First-principles data

rhombohedral indium(II) selenide, interstitial Ar atom by DD-RSH-CAM (remark: this charge state isn't settled) → nearest-neighbour Ar–Se distance, charge state 0 2.95 Å